Relaxed structures from a DFT study of an As vacancy near the interface of HfO2 on Ga-terminated GaAs(001)

They can include metastable forms and reference structures, such as a clean host or a free molecule. Learned potentials proposed many of the starting structures, and made any amorphous part.

A periodic cell (As39Ga48H2Hf38O87, charge -2, net moment 1 μB), relaxed in r2SCAN:
214
Lattice="11.3358 0 0 0 11.3358 0 0.2078 -0.655 27.7449" pbc="T T T"
Ga 3.373 10.827 0.223
Ga 8.313 0.369 0.253
Ga 5.525 8.307 0.273
Ga 11.078 3.049 0.4
Ga 5.932 2.682 0.451
Ga 2.517 5.536 0.48
Ga 0.415 8.162 0.587
Ga 8.689 5.576 0.779
As 4.372 1.252 1.635
As 7.206 9.774 1.553
As 9.949 1.363 1.764
As 4.219 6.872 1.77
As 1.697 9.79 1.795
As 1.356 4.059 1.915
As 7.167 4.148 1.954
As 10.116 7.058 1.994
Ga 2.955 2.608 3.148
Ga 0.149 11.24 3.129
Ga 5.811 11.16 3.111
Ga 8.593 8.524 3.218
Ga 8.611 2.719 3.33
Ga 5.7 5.586 3.268
Ga 2.913 8.292 3.325
Ga 0.082 5.579 3.4
As 7.174 1.245 4.63
As 1.498 1.31 4.591
As 4.304 4.085 4.579
As 7.171 7.034 4.615
As 4.369 9.802 4.608
As 10.07 9.858 4.626
As 10.009 4.133 4.73
As 1.566 6.872 4.802
Ga 2.933 -0.08 6.02
Ga 5.725 2.694 6.018
Ga 8.687 -0.039 6.083
Ga 0.491 3.089 6.128
Ga 8.59 5.59 6.07
Ga 0.104 8.36 6.078
Ga 5.717 8.372 6.083
Ga 2.615 5.02 6.21
As 10.165 1.465 7.392
As 4.236 6.852 7.381
As 7.183 9.844 7.422
As 4.164 1.493 7.467
As 7.145 4.153 7.465
As 10.135 6.847 7.513
As 1.511 9.828 7.474
Ga 2.49 3.333 8.709
Ga 5.691 -0.008 8.8
Ga 8.648 2.739 8.844
Ga 2.942 8.348 8.844
Ga 8.618 8.374 8.822
Ga 0.093 -0.025 8.87
Ga 0.416 5.188 8.863
Ga 5.715 5.612 8.876
As 1.596 1.448 10.17
As 4.358 9.849 10.241
As 9.947 9.846 10.242
As 7.167 1.324 10.251
As 4.289 4.179 10.272
As 10.021 4.179 10.31
As 1.502 6.909 10.259
As 7.17 7.043 10.283
Ga 11.338 8.334 11.546
Ga 2.965 -0.006 11.614
Ga 0.185 2.765 11.634
Ga 5.744 2.751 11.641
Ga 8.476 -0.154 11.735
Ga 8.595 5.639 11.677
Ga 5.772 8.488 11.719
Ga 2.932 5.574 11.755
As 1.508 9.741 12.815
As 10.078 1.338 12.913
As 7.157 4.239 13.09
As 4.354 7.051 13.094
As 4.379 1.386 13.156
As 1.521 4.118 13.245
As 9.954 7.027 13.159
As 7.06 9.821 13.336
Ga 11.171 10.881 14.059
Ga 8.59 2.662 14.225
Ga 2.753 8.336 14.375
Ga 5.578 5.495 14.483
Ga 0.269 5.827 14.469
Ga 3.253 2.991 14.634
Ga 5.993 0.335 14.687
Ga 8.687 8.505 14.685
O 7.556 1.318 14.915
O 9.826 9.946 14.96
O 1.614 7.003 15.059
O 4.289 4.392 15.323
H 3.25 9.285 15.509
O 0.598 -0.157 15.736
O 9.053 2.987 16.034
O 3.132 2.003 16.161
O 5.95 6.07 16.213
O 11.119 5.431 16.261
O 8.211 7.811 16.388
O 5.842 0.789 16.523
O 10.876 8.095 16.505
O 5.47 9.081 16.811
Hf 10.495 10.172 16.946
Hf 1.689 0.897 17.028
Hf 7.845 1.466 16.999
O 0.769 2.74 17.144
Hf 1.369 6.973 17.113
O 3.441 7.23 17.145
O 8.782 -0.187 17.198
O 3.362 -0.237 17.282
Hf 10.417 3.818 17.274
Hf 4.228 5.239 17.264
Hf 6.411 7.568 17.495
O 2.194 5.116 17.621
O 1.647 8.958 17.764
Hf 3.74 9.223 17.826
Hf 9.708 7.333 17.916
Hf 4.583 1.406 17.995
O 11.394 0.263 18.189
O 4.08 3.473 18.284
O 9.249 5.307 18.301
O 6.591 2.05 18.598
O 9.203 2.323 18.554
O 5.327 6.083 18.726
O 10.294 9.155 18.755
Hf 1.975 3.54 18.861
O 0.19 6.918 18.874
O 7.897 7.815 18.932
O 2.475 1.531 18.974
O 11.268 3.871 19.19
O 4.997 8.494 19.342
O 4.957 0.085 19.417
Hf 0.877 8.956 19.664
Hf 10.595 1.121 19.836
O 2.727 10.064 20.018
O 2.538 7.323 20.052
Hf 9.624 4.704 20.188
Hf 7.665 2.12 20.294
O 8.83 0.44 20.418
O 2.285 4.585 20.578
Hf 4.512 6.756 20.553
O 0.219 10.73 20.662
O 7.716 4.115 20.842
Hf 4.872 10.005 20.804
Hf 7.922 8.046 20.878
O 0.801 1.869 21.045
Hf 2.319 0.43 21.12
O 9.73 2.741 21.074
O 9.269 6.535 21.1
O 5.036 4.752 21.305
O 6.769 9.692 21.312
O 6.438 6.803 21.361
O 11.152 5.078 21.54
Hf 1.445 6.381 21.492
O 0.455 8.172 21.519
O 9.253 9.393 21.637
O 3.499 2.17 21.708
O 6.762 1.173 21.819
O 4.378 8.342 21.969
O 4.132 -0.1 22.194
Hf 3.402 4.055 22.236
Hf 8.081 -0.374 22.284
Hf 6.678 4.944 22.447
O 3.226 6.21 22.429
Hf 11.26 3.112 22.452
Hf 11.078 9.861 22.63
O 1.619 10.759 22.743
Hf 10.04 6.304 23.096
O 9.91 0.19 23.155
O 1.635 3.883 23.216
O 7.978 6.259 23.338
Hf 4.707 1.455 23.404
O 9.911 4.235 23.546
O 0.688 6.418 23.524
O 6.358 3.052 23.573
O 10.119 8.318 23.736
Hf 4.158 7.637 23.86
O 0.347 1.963 24.021
O 5.558 5.635 24.052
O 7.668 10.272 24.096
O 3.906 3.409 24.198
O 4.357 9.756 24.449
O 2.988 1.106 24.521
O 2.291 8.295 24.522
O 6.052 7.995 24.559
Hf 2.422 10.38 24.702
O 5.896 0.704 24.843
O 11.51 10.23 24.775
Hf 1.921 2.924 25.09
Hf 10.565 0.712 25.162
O 3.343 6.133 25.233
O 9.144 2.155 25.296
Hf 7.13 2.346 25.341
O 9.635 6.278 25.285
Hf 7.4 6.527 25.303
Hf 6.174 9.844 25.311
Hf 1.397 6.569 25.425
O 7.761 4.388 25.5
Hf 9.853 4.245 25.583
O 0.612 4.566 25.57
Hf 9.906 8.795 25.636
Hf 4.75 4.699 25.706
O 7.997 8.345 26.12
O 0.519 1.794 26.459
O 11.436 7.922 26.549
O 9.579 10.674 26.47
O 5.734 3.067 26.645
O 2.485 10.587 26.619
O 3.09 3.877 26.652
O 5.857 6.23 26.695
O 7.327 0.937 27.194
O 5.098 9.237 27.162
H 8.248 5.877 27.452
O 1.763 6.284 27.512
O 10.038 3.721 27.573

A periodic cell (As39Ga48H2Hf38O87, charge -2, net moment 1 μB), relaxed in r2SCAN:
214
Lattice="11.3358 0 0 0 11.3358 0 0.2078 -0.655 27.7449" pbc="T T T"
Ga 3.378 10.837 0.229
Ga 8.321 0.349 0.252
Ga 5.535 8.303 0.268
Ga 11.094 3.029 0.396
Ga 5.938 2.663 0.457
Ga 2.541 5.517 0.478
Ga 0.426 8.12 0.6
Ga 8.729 5.557 0.798
As 7.225 9.751 1.549
As 4.36 1.265 1.67
As 9.965 1.346 1.759
As 4.241 6.848 1.762
As 1.705 9.769 1.782
As 1.374 4.041 1.919
As 7.205 4.119 1.955
As 10.17 6.994 2.053
Ga 0.155 11.206 3.105
Ga 5.822 11.151 3.093
Ga 2.938 2.637 3.216
Ga 5.735 5.562 3.247
Ga 8.62 8.488 3.204
Ga 8.638 2.695 3.341
Ga 2.934 8.281 3.301
Ga 0.145 5.507 3.473
As 1.511 1.225 4.603
As 7.176 1.231 4.612
As 4.357 4.105 4.62
As 7.202 6.999 4.599
As 4.39 9.776 4.577
As 10.076 9.84 4.61
As 10.048 4.064 4.802
As 1.609 6.89 4.825
Ga 3.004 -0.121 6.049
Ga 5.796 8.408 6.04
Ga 8.611 -0.13 6.052
Ga 5.731 2.636 6.057
Ga 8.567 5.54 6.089
Ga 0.131 8.396 6.086
Ga 0.163 2.588 6.197
Ga 3.062 5.462 6.266
As 7.16 9.839 7.445
As 9.975 1.24 7.512
As 4.17 1.457 7.489
As 7.122 4.138 7.489
As 4.438 7.024 7.512
As 10.019 6.965 7.465
As 1.512 9.845 7.493
Ga 1.654 3.945 7.567
Ga 5.67 0 8.79
Ga 8.583 2.729 8.891
Ga 0.107 5.516 8.896
Ga 2.931 8.408 8.893
Ga 8.565 8.413 8.865
Ga 0.139 -0.038 9
Ga 5.709 5.535 9.009
As 1.687 1.58 10.013
As 4.143 4.038 10.124
As 7.119 1.322 10.288
As 9.996 4.17 10.329
As 1.515 6.928 10.29
As 7.167 7.043 10.321
As 9.934 9.83 10.285
As 4.351 9.886 10.276
Ga 2.895 0.079 11.56
Ga 0.248 2.741 11.574
Ga 5.668 2.827 11.6
Ga 11.34 8.343 11.595
Ga 2.966 5.482 11.696
Ga 8.582 5.637 11.718
Ga 5.749 8.491 11.739
Ga 8.462 -0.142 11.757
As 1.511 9.78 12.818
As 10.084 1.365 12.884
As 4.364 1.408 13.14
As 7.134 4.233 13.098
As 4.323 7.025 13.062
As 1.519 4.108 13.237
As 9.96 7.017 13.181
As 7.045 9.824 13.346
Ga 11.156 10.904 14.052
Ga 8.588 2.667 14.217
Ga 2.753 8.34 14.354
Ga 5.564 5.507 14.476
Ga 0.283 5.816 14.47
Ga 3.255 2.993 14.633
Ga 5.984 0.363 14.663
Ga 8.681 8.514 14.684
O 7.573 1.305 14.907
O 9.82 9.956 14.957
O 1.616 7.01 15.059
O 4.285 4.4 15.329
H 3.27 9.268 15.496
O 0.58 -0.137 15.733
O 9.051 2.989 16.034
O 3.13 2.02 16.177
O 5.942 6.088 16.206
O 11.121 5.438 16.269
O 8.214 7.818 16.39
O 5.835 0.818 16.503
O 10.88 8.106 16.505
O 5.476 9.095 16.822
Hf 10.489 10.18 16.942
Hf 1.684 0.903 17.024
Hf 7.841 1.469 16.992
O 0.765 2.747 17.147
Hf 1.375 6.984 17.109
O 8.776 -0.182 17.204
O 3.446 7.24 17.158
O 3.355 -0.231 17.268
Hf 10.414 3.825 17.273
Hf 4.229 5.246 17.263
Hf 6.412 7.574 17.494
O 2.195 5.124 17.619
O 1.651 8.967 17.766
Hf 3.745 9.237 17.831
Hf 9.712 7.336 17.911
Hf 4.577 1.412 17.982
O 11.393 0.266 18.192
O 4.081 3.48 18.289
O 9.251 5.311 18.304
O 6.585 2.045 18.599
O 9.196 2.329 18.562
O 5.335 6.084 18.728
O 10.293 9.159 18.755
Hf 1.977 3.544 18.853
O 0.195 6.926 18.875
O 7.901 7.814 18.932
O 2.473 1.533 18.975
O 11.268 3.871 19.193
O 5 8.491 19.347
O 4.954 0.061 19.388
Hf 0.872 8.957 19.66
Hf 10.597 1.127 19.837
O 2.727 10.064 20.02
O 2.544 7.322 20.057
Hf 9.629 4.705 20.188
Hf 7.665 2.122 20.288
O 8.833 0.445 20.424
Hf 4.518 6.759 20.549
O 2.284 4.585 20.578
O 0.219 10.732 20.666
O 7.718 4.115 20.839
Hf 4.877 10.006 20.798
Hf 7.928 8.047 20.875
Hf 2.32 0.429 21.119
O 0.801 1.867 21.052
O 9.733 2.745 21.081
O 9.274 6.535 21.105
O 5.041 4.752 21.308
O 6.775 9.694 21.308
O 6.445 6.804 21.365
O 11.157 5.08 21.546
Hf 1.452 6.383 21.493
O 0.458 8.172 21.522
O 9.256 9.394 21.64
O 3.505 2.17 21.703
O 6.755 1.173 21.818
O 4.385 8.344 21.972
O 4.136 -0.099 22.189
Hf 3.403 4.054 22.229
Hf 8.082 -0.373 22.281
Hf 6.685 4.949 22.441
O 3.231 6.21 22.433
Hf 11.265 3.114 22.452
Hf 11.082 9.858 22.631
O 1.622 10.756 22.747
Hf 10.048 6.304 23.097
O 9.911 0.185 23.165
O 1.643 3.879 23.22
O 7.987 6.257 23.34
Hf 4.72 1.456 23.393
O 0.696 6.419 23.532
O 6.377 3.056 23.58
O 9.916 4.235 23.554
O 10.123 8.316 23.741
Hf 4.166 7.637 23.86
O 0.347 1.964 24.025
O 5.572 5.637 24.056
O 7.659 10.278 24.093
O 3.921 3.407 24.192
O 4.364 9.761 24.449
O 2.995 1.106 24.513
O 2.304 8.292 24.536
O 6.055 7.998 24.57
Hf 2.429 10.382 24.702
O 5.897 0.712 24.846
O 11.519 10.222 24.782
Hf 1.932 2.914 25.086
Hf 10.57 0.705 25.16
O 3.357 6.124 25.238
O 9.15 2.151 25.313
Hf 7.137 2.347 25.343
O 9.641 6.279 25.291
Hf 7.407 6.529 25.299
Hf 6.176 9.854 25.315
Hf 1.41 6.559 25.429
O 7.77 4.391 25.518
Hf 9.861 4.246 25.587
O 0.622 4.563 25.575
Hf 9.922 8.781 25.644
Hf 4.764 4.692 25.702
O 8.009 8.344 26.121
O 0.537 1.781 26.459
O 9.589 10.664 26.471
O 11.441 7.899 26.57
O 2.499 10.6 26.62
O 5.748 3.061 26.658
O 3.104 3.861 26.651
O 5.873 6.226 26.698
O 7.318 0.903 27.201
O 5.102 9.244 27.176
H 8.29 5.881 27.496
O 1.783 6.263 27.517
O 10.065 3.708 27.576

A periodic cell (As39Ga48H2Hf38O87, charge -2, net moment 1 μB), relaxed in r2SCAN:
214
Lattice="11.3358 0 0 0 11.3358 0 0.2078 -0.655 27.7449" pbc="T T T"
Ga 3.379 10.836 0.234
Ga 8.319 0.346 0.253
Ga 5.532 8.302 0.268
Ga 11.094 3.025 0.397
Ga 5.938 2.661 0.459
Ga 2.541 5.511 0.479
Ga 0.426 8.117 0.602
Ga 8.729 5.555 0.8
As 7.222 9.75 1.549
As 4.36 1.265 1.673
As 9.962 1.345 1.76
As 4.239 6.847 1.763
As 1.703 9.768 1.784
As 1.372 4.039 1.921
As 7.203 4.118 1.956
As 10.168 6.994 2.054
Ga 0.153 11.206 3.105
Ga 5.821 11.151 3.095
Ga 2.937 2.636 3.218
Ga 5.733 5.562 3.247
Ga 8.618 8.487 3.204
Ga 8.637 2.694 3.342
Ga 2.932 8.28 3.301
Ga 0.144 5.506 3.474
As 1.508 1.225 4.603
As 7.175 1.232 4.614
As 4.355 4.105 4.621
As 7.199 6.999 4.6
As 4.388 9.776 4.577
As 10.073 9.841 4.61
As 10.046 4.064 4.803
As 1.607 6.89 4.826
Ga 3.001 -0.121 6.048
Ga 5.794 8.409 6.04
Ga 8.609 -0.129 6.053
Ga 5.729 2.637 6.057
Ga 8.564 5.54 6.089
Ga 0.128 8.397 6.085
Ga 0.162 2.59 6.199
Ga 3.059 5.462 6.266
As 7.157 9.839 7.446
As 9.973 1.242 7.512
As 4.166 1.458 7.487
As 7.119 4.14 7.489
As 4.435 7.025 7.512
As 10.016 6.966 7.464
As 1.508 9.846 7.493
Ga 1.656 3.943 7.57
Ga 5.666 0.002 8.789
Ga 8.582 2.731 8.891
Ga 0.106 5.517 8.893
Ga 2.927 8.409 8.892
Ga 8.562 8.414 8.865
Ga 0.136 -0.035 9
Ga 5.707 5.538 9.009
As 1.685 1.582 10.015
As 4.139 4.04 10.121
As 7.114 1.325 10.286
As 9.995 4.173 10.329
As 1.51 6.929 10.289
As 7.168 7.042 10.321
As 9.932 9.831 10.284
As 4.345 9.889 10.275
Ga 2.889 0.079 11.562
Ga 0.247 2.746 11.576
Ga 5.666 2.833 11.598
Ga 11.337 8.345 11.594
Ga 2.961 5.482 11.694
Ga 8.584 5.638 11.723
Ga 5.745 8.49 11.732
Ga 8.458 -0.139 11.752
As 1.506 9.779 12.822
As 10.081 1.369 12.88
As 4.358 1.418 13.136
As 7.133 4.235 13.102
As 4.321 7.024 13.053
As 1.513 4.117 13.243
As 9.96 7.023 13.186
As 7.039 9.825 13.338
Ga 11.141 10.902 14.046
Ga 8.588 2.666 14.222
Ga 2.761 8.342 14.351
Ga 5.566 5.518 14.476
Ga 0.283 5.83 14.485
Ga 5.986 0.372 14.642
Ga 3.256 3.006 14.634
Ga 8.669 8.517 14.683
O 7.584 1.294 14.906
O 9.802 9.964 14.958
O 1.631 7.008 15.07
O 4.289 4.41 15.329
H 3.295 9.266 15.482
O 0.557 -0.124 15.728
O 9.04 2.992 16.042
O 3.123 2.042 16.181
O 5.941 6.105 16.204
O 11.101 5.46 16.28
O 8.216 7.826 16.392
O 5.817 0.848 16.475
O 10.9 8.128 16.503
O 5.488 9.123 16.845
Hf 10.472 10.191 16.941
Hf 1.659 0.922 17.009
Hf 7.823 1.471 16.996
O 0.761 2.77 17.131
Hf 1.404 7.012 17.119
O 3.323 -0.218 17.206
O 8.754 -0.177 17.211
O 3.473 7.264 17.189
Hf 10.405 3.837 17.272
Hf 4.232 5.257 17.264
Hf 6.402 7.583 17.508
O 2.198 5.139 17.621
O 1.676 8.983 17.784
Hf 9.723 7.335 17.894
Hf 3.772 9.3 17.871
Hf 4.554 1.398 17.953
O 11.374 0.288 18.186
O 4.076 3.48 18.282
O 9.254 5.315 18.312
O 6.553 2 18.622
O 9.167 2.34 18.573
O 5.35 6.061 18.734
O 10.291 9.164 18.749
Hf 1.983 3.549 18.844
O 0.204 6.938 18.872
O 7.912 7.804 18.929
O 2.47 1.529 18.964
O 4.93 -0.094 19.246
O 11.263 3.853 19.194
O 5.023 8.457 19.362
Hf 0.868 8.955 19.661
Hf 10.594 1.137 19.842
O 2.721 10.057 20.031
O 2.547 7.316 20.065
Hf 9.628 4.699 20.193
Hf 7.658 2.12 20.288
O 8.832 0.447 20.431
Hf 4.521 6.745 20.545
O 2.284 4.583 20.575
O 0.216 10.736 20.666
O 7.715 4.112 20.839
Hf 4.881 9.988 20.797
Hf 7.928 8.039 20.871
Hf 2.305 0.419 21.13
O 0.799 1.866 21.058
O 9.732 2.744 21.092
O 9.273 6.529 21.112
O 5.044 4.741 21.314
O 6.777 9.687 21.309
O 6.447 6.796 21.37
O 11.159 5.077 21.546
Hf 1.454 6.383 21.496
O 0.458 8.171 21.526
O 9.255 9.39 21.64
O 3.498 2.166 21.699
O 6.734 1.157 21.806
O 4.384 8.339 21.97
O 4.144 -0.092 22.158
Hf 3.401 4.048 22.227
Hf 8.08 -0.379 22.279
Hf 6.688 4.944 22.445
O 3.232 6.203 22.439
Hf 11.265 3.114 22.457
Hf 11.078 9.853 22.633
O 1.624 10.744 22.752
Hf 10.048 6.301 23.1
O 9.908 0.179 23.169
O 1.645 3.877 23.226
O 7.988 6.254 23.346
Hf 4.728 1.454 23.385
O 0.696 6.418 23.536
O 6.384 3.044 23.576
O 9.917 4.234 23.558
O 10.12 8.314 23.743
Hf 4.164 7.633 23.859
O 0.349 1.957 24.025
O 5.576 5.629 24.061
O 7.653 10.274 24.09
O 3.927 3.4 24.19
O 4.362 9.764 24.437
O 2.998 1.1 24.503
O 2.308 8.289 24.544
O 6.048 7.994 24.576
Hf 2.428 10.378 24.709
O 5.895 0.71 24.846
O 11.52 10.218 24.785
Hf 1.935 2.907 25.086
Hf 10.57 0.701 25.163
O 3.357 6.119 25.239
O 9.151 2.148 25.316
Hf 7.139 2.343 25.346
O 9.642 6.277 25.296
Hf 7.405 6.526 25.302
Hf 6.17 9.853 25.313
Hf 1.41 6.552 25.433
O 7.77 4.386 25.519
Hf 9.862 4.244 25.591
O 0.623 4.557 25.577
Hf 9.921 8.776 25.647
Hf 4.763 4.689 25.704
O 8.008 8.341 26.122
O 0.538 1.776 26.46
O 9.587 10.66 26.472
O 11.443 7.896 26.572
O 2.502 10.604 26.625
O 5.747 3.058 26.659
O 3.103 3.855 26.651
O 5.872 6.222 26.702
O 7.316 0.901 27.201
O 5.098 9.241 27.174
H 8.291 5.877 27.495
O 1.782 6.259 27.52
O 10.065 3.705 27.579

A periodic cell (As39Ga48H2Hf38O87, charge -2, net moment 1 μB), relaxed in r2SCAN:
214
Lattice="11.3358 0 0 0 11.3358 0 0.2078 -0.655 27.7449" pbc="T T T"
Ga 3.343 10.895 0.223
Ga 8.281 0.398 0.254
Ga 5.496 8.345 0.266
Ga 11.045 3.082 0.399
Ga 5.89 2.72 0.459
Ga 2.494 5.574 0.479
Ga 0.382 8.19 0.595
Ga 8.672 5.617 0.786
As 7.175 9.811 1.551
As 4.314 1.324 1.68
As 9.913 1.408 1.764
As 4.186 6.914 1.765
As 1.644 9.874 1.768
As 1.331 4.093 1.919
As 7.126 4.195 1.948
As 10.117 7.059 2.032
Ga 0.109 -0.033 3.142
Ga 5.775 11.214 3.101
Ga 2.893 2.697 3.234
Ga 8.577 8.553 3.197
Ga 8.561 2.761 3.312
Ga 5.666 5.631 3.268
Ga 2.881 8.388 3.262
Ga 0.094 5.57 3.451
As 7.127 1.299 4.622
As 7.149 7.069 4.586
As 4.335 9.851 4.59
As 10.027 9.911 4.604
As 1.437 1.36 4.675
As 4.264 4.191 4.669
As 9.933 4.159 4.745
As 1.526 7.034 4.749
Ga 2.875 -0.111 6.049
Ga 5.744 2.771 6.049
Ga 5.762 8.468 6.036
Ga 8.582 -0.068 6.056
Ga 8.565 5.681 6.103
Ga 11.334 8.411 6.104
Ga 11.349 2.783 6.221
Ga 2.936 5.664 6.215
As 4.315 1.337 7.435
As 7.185 9.835 7.444
As 9.956 1.289 7.524
Ga 1.504 4.216 7.521
As 7.184 4.158 7.492
As 10.116 6.873 7.532
As 4.419 7.07 7.507
As 1.503 9.789 7.503
Ga 8.628 8.341 8.792
Ga 0.082 -0.122 8.914
Ga 5.758 -0.093 8.872
Ga 5.783 5.587 8.915
Ga 2.979 2.739 8.953
Ga 8.656 2.787 8.995
Ga 2.875 8.316 8.991
As 1.403 6.637 10.024
As 10.211 4.31 10.11
As 1.555 1.313 10.302
As 7.186 1.284 10.308
As 7.221 7.014 10.315
As 4.369 9.818 10.296
As 9.959 9.754 10.277
As 4.38 4.153 10.356
Ga 0.087 8.155 11.441
Ga 0.135 2.833 11.587
Ga 8.698 5.522 11.607
Ga 2.976 -0.103 11.722
Ga 5.806 2.705 11.732
Ga 2.856 5.569 11.693
Ga 5.793 8.431 11.746
Ga 8.516 -0.207 11.767
As 1.495 9.614 12.808
As 10.123 1.308 12.898
As 7.224 4.213 13.105
As 4.351 6.976 13.071
As 9.986 6.965 13.127
As 4.385 1.345 13.201
As 1.528 4.082 13.241
As 7.08 9.776 13.353
Ga 11.201 10.829 14.046
Ga 8.627 2.608 14.223
Ga 2.773 8.267 14.372
Ga 5.594 5.442 14.47
Ga 0.28 5.789 14.468
Ga 3.25 2.965 14.647
Ga 6.012 0.287 14.712
Ga 8.735 8.454 14.657
O 7.563 1.29 14.923
O 9.841 9.92 14.954
O 1.626 6.956 15.074
O 4.302 4.355 15.333
H 3.265 9.245 15.495
O 0.62 -0.179 15.731
O 9.077 2.951 16.032
O 3.138 1.993 16.19
O 5.963 6.028 16.202
O 11.124 5.415 16.273
O 8.238 7.763 16.363
O 5.856 0.754 16.546
O 10.891 8.08 16.508
O 5.495 9.04 16.768
Hf 10.504 10.159 16.938
Hf 1.696 0.877 17.041
Hf 7.855 1.448 17.001
Hf 1.368 6.949 17.119
O 3.443 7.199 17.122
O 8.791 -0.206 17.201
O 0.769 2.721 17.164
O 3.376 -0.253 17.309
Hf 10.418 3.804 17.278
Hf 4.235 5.218 17.265
Hf 6.445 7.533 17.453
O 2.2 5.098 17.63
O 1.66 8.939 17.766
Hf 3.756 9.183 17.762
Hf 9.72 7.321 17.916
Hf 4.589 1.411 18.003
O 11.398 0.246 18.193
O 4.083 3.468 18.307
O 9.237 5.299 18.297
O 6.599 2.067 18.587
O 9.206 2.313 18.554
O 5.33 6.101 18.717
O 10.301 9.147 18.751
Hf 1.967 3.532 18.874
O 0.189 6.902 18.888
O 7.9 7.818 18.912
O 2.468 1.524 18.99
O 11.26 3.875 19.198
O 4.964 8.525 19.328
O 4.952 0.159 19.48
Hf 0.884 8.971 19.663
Hf 10.586 1.125 19.831
O 2.53 7.334 20.049
O 2.709 10.084 20.052
Hf 9.612 4.715 20.187
Hf 7.655 2.13 20.295
O 8.818 0.45 20.42
Hf 4.503 6.778 20.542
O 2.267 4.594 20.586
O 0.2 10.741 20.666
O 7.7 4.128 20.843
Hf 4.843 10.024 20.798
Hf 7.912 8.069 20.855
O 0.785 1.886 21.046
Hf 2.313 0.457 21.124
O 9.713 2.752 21.074
O 9.25 6.549 21.1
O 5.016 4.781 21.303
O 6.433 6.823 21.348
O 6.752 9.709 21.293
O 11.133 5.091 21.543
Hf 1.426 6.394 21.483
O 0.447 8.19 21.518
O 9.237 9.405 21.636
O 3.493 2.195 21.718
O 6.757 1.196 21.831
O 4.371 8.353 21.97
O 4.117 -0.086 22.212
Hf 3.386 4.082 22.245
Hf 8.058 -0.363 22.28
Hf 11.242 3.129 22.449
Hf 6.662 4.97 22.438
O 3.201 6.231 22.432
Hf 11.061 9.878 22.626
O 1.592 10.791 22.752
Hf 10.019 6.323 23.093
O 9.886 0.204 23.161
O 1.616 3.899 23.22
O 7.957 6.277 23.342
Hf 4.688 1.475 23.406
O 9.888 4.253 23.546
O 0.667 6.435 23.524
O 6.337 3.079 23.58
O 10.101 8.336 23.738
Hf 4.133 7.658 23.859
O 0.321 1.988 24.028
O 5.535 5.657 24.05
O 7.638 10.284 24.092
O 3.884 3.436 24.208
O 2.967 1.136 24.52
O 2.264 8.321 24.525
O 4.331 9.776 24.453
O 6.023 8.015 24.569
Hf 2.4 10.409 24.696
O 11.485 10.251 24.784
O 5.877 0.727 24.852
Hf 1.898 2.948 25.093
Hf 10.539 0.733 25.159
O 3.315 6.158 25.237
O 9.116 2.176 25.305
Hf 7.103 2.375 25.346
O 9.611 6.298 25.287
Hf 7.377 6.55 25.303
Hf 6.148 9.869 25.311
Hf 1.368 6.598 25.424
O 7.739 4.415 25.519
Hf 9.832 4.267 25.58
O 0.59 4.594 25.577
Hf 9.879 8.822 25.635
Hf 4.723 4.727 25.706
O 7.971 8.37 26.123
O 0.49 1.825 26.465
O 9.545 10.703 26.471
O 5.702 3.095 26.648
O 11.398 7.944 26.56
O 2.465 10.647 26.611
O 3.064 3.906 26.663
O 5.832 6.262 26.698
O 7.288 0.97 27.215
O 5.065 9.29 27.177
H 8.231 5.936 27.48
O 1.739 6.324 27.519
O 10.01 3.757 27.579
